Calculated properties

| formula | space group | theory | elastic Debye temperature [K] |
|---|---|---|---|
| Br2Cs4FH | P2/m | PBEsol | 126.7 |
| AuCaInPt | R3m | PBEsol | 190.8 |
| ordered Ba0.75Ca0.25S | Cmmm | SevenNet-l3i5 (machine-learned potential) | 250.3 |
| MgAg2SnS4 | I-4 | r2SCAN | 219.2 |
| MgCdHg2S4 | P3m1 | PBEsol | 197.0 |
| KLaSeTe | R3m | PBEsol | 198.9 |
| ordered Zr3Mo0.5W1.5 | Amm2 | PBEsol | 207.9 |
| GeLaSeY | R3m | PBEsol | 273.7 |
| Ti2NbSn | Fm-3m | PBEsol | 312.3 |
| AlMoRh2 | P4/mmm | PBEsol | 523.9 |
| Cu2VZn | P4/mmm | PBEsol | 382.8 |
| AgNi2Sn | P4/mmm | PBEsol | 294.0 |
| Cd2GeTe4 | I-4 | HSEsol | 175.7 |
| AsB4NP2 | Pm | PBEsol | 908.6 |
| CuIr2Ni | I-4m2 | PBEsol | 380.5 |
| CGe3Si2Sn2 | Cm | PET-OMAD-S (machine-learned potential) | 332.2 |
| AlAuPd2 | P4/mmm | PBEsol | 285.0 |
| CsF6LiTi | P312 | PBEsol | 240.9 |
| Al2As4BGa | R3m | PBEsol | 385.1 |
| Mg4Zn4S5Se3 | P3m1 | PBEsol | 291.1 |
| Mo2NbV | F-43m | PBEsol | 405.9 |
| In6GaSb7 | R3m | PBEsol | 199.7 |
| Au3CsTe2 | P-3m1 | PBEsol | 84.36 |
| Al2CuTi | P4/mmm | r2SCAN | 567.4 |
| AgAl2Zr | P4/mmm | HSE06 | 415.9 |
| InGa2AlP4 | I-4 | r2SCAN | 423.7 |
| Au3RbTe2 | P-3m1 | HSE06 | 70.72 |
| Sn2Sr | Pnma | r2SCAN | 174.4 |
| Lu2SiSe | P4/mmm | PBEsol | 282.8 |
| La2MgO6Zr | C2/m | PBEsol | 473.4 |
| KCaSb | P4/nmm | rVV10 | 177.2 |
| ordered Mg0.5Zn0.5Lu | P4/mmm | HSE06 | 209.5 |